DFT results

## a-SiO2 (4.1 OH/nm²), etch step (*O)Si(OH)3 + H3PO4(g) → *OH + Si(OH)3(OPO(OH)2)(g) (H3PO4 breaking the last Si-O back bond; once the site has reacted with 2 H2O), scission of the 1.63 Å bond at the Si with starting Si-O bonds of 1.61, 1.61, 1.63 and 1.65 Å, in-plane cell area 1.45 nm²
HSE06-D3(BJ)//r2SCAN+rVV10 with a CCSD(T) cluster correction results
remark: not checked against measurements; one patch of a glass that a learned potential made; one site of one small amorphous model; the surface is metastable, as it has a lower form
reactant adsorption energy (negative if bound): -1.55 eV
ΔE_rxn with reactants and products at infinite separation: 0.47 eV
E(adsorbed products) − E(separated reactants): -0.75 eV
desorption energy of the gas-phase product: 1.22 eV

## H-terminated Si(001)-(2×1), reaction Si2H6(g) + H* → Si2H5* + H2(g) (exchange with a surface group; the molecule's Si atom gives one of its own H atoms to the leaving group, and takes the surface's) at a surface Ge atom next to Ge, in-plane supercell area 2.36 nm²
ωB97M-V//r2SCAN+rVV10 with a CCSD(T) cluster correction results
remark: not checked against measurements
adsorption energy before reaction (negative if bound): -0.50 eV
energy of the separated products relative to the separated reactants: -0.50 eV
reaction energy to the adsorbed product state, referenced to the separated reactants, before desorption: -0.57 eV
product desorption energy: 0.07 eV